[DD-r2SCAN] m-HfO2, (Cu_i + Y_Hf) complex, in its lowest form at each charge (remark: not checked against measurements): V_rel (q = 0) = 10.8 Å³, slope of the defect formation energy versus biaxial strain in the (001) plane (tensile positive) for charge state 0 = -264 meV/%, strain coefficient of the formation energy for uniaxial stress along [100], tension positive, charge state q = 0 = -77 meV/%
[DFT-HSE06] diamond cubic Si [No. 227], (C_i + Sb_Si) complex, in its lowest form at each charge: relaxation volume in charge state -1 with the Fermi level at the valence band maximum = 16.3 Å³, relaxation volume in charge state -1 with the Fermi level at the conduction band minimum = 19.1 Å³, (dE_f/dε_∥)_min over orientations, (001) biaxial strain, tension positive, q = -1, E_F = E_VBM = -221 meV/%, maximum dE_f/dε over defect orientations for biaxial tensile strain in the (001) plane, q = -1, E_F at the VBM = 67 meV/%, strain sensitivity of the defect formation energy under [110] uniaxial tensile stress, signed minimum over orientations (q = -1, Fermi level at VBM) = -109 meV/%, maximum strain derivative of the defect formation energy over orientations, uniaxial tension along [110], charge state -1, Fermi level at the VBM = 64 meV/%